Computed values

- cubic yttrium oxide, migration of the hydrogen interstitial, path: the lowest for long-range travel, charge +1: r²SCAN (remark: not checked against measurements) diffusion energy barrier 0.92 eV, pressure derivative of the migration barrier, dE_m/dP 0.7 Å³, dE_m/dε for in-plane biaxial strain, (001) plane (ε > 0 in tension, min. over orientations) -97 meV/%, dE_m/dε for in-plane biaxial strain, (001) plane (ε > 0 in tension, max. over orientations) 51 meV/%, smallest signed change in migration barrier per unit tensile strain over all orientations, uniaxial stress along [110] -80 meV/%, maximum strain derivative of the migration barrier over orientations, uniaxial stress along [110] (tensile strain positive) 27 meV/%
- heavily bismuth-doped 3C-SiC (F-43m, doping concentration 1.8×10²¹ cm⁻³, 3.7% Si-site substitution), periodic neutral impurities, r2SCAN lattice of the undoped host, spin-orbit coupling neglected: HSE06 on r²SCAN geometries (remark: not checked against measurements) mean energy of the Bi s level in the conduction band (above the valence band edge) 4.63 eV, bottom of the Bi s level in the conduction band (above the valence band edge) 4.50 eV, top of the Bi s level in the conduction band (above the valence band edge) 4.74 eV, filling of the Bi s level in the conduction band 0.0 %, share on Bi of the Bi s level in the conduction band 34 %